First-principles data

Task: estimate the r²SCAN result for AlRhZrO5 in Pca2_1.
Answer: theoretical energy gap 0.95 eV

Q: What does r²SCAN give for ReB2-type manganese diboride?
A: The theoretical energy gap is 0.00 eV.
In the lab, MnB2 (P6/mmm) shows a band gap of 0 eV (a metal, no gap).